Calculated properties

* zinc-blende gallium monoarsenide, interstitial molybdenum atom, uncharged: PBEsol (remark: from a small supercell, whose images affect the defect strongly; the force constants are rough) stretching force constant between Mo and Ga (the 4 nearest Ga) 4.7 eV/Å², stretching force constant between Mo and As (the 6 nearest As) 2.4 eV/Å²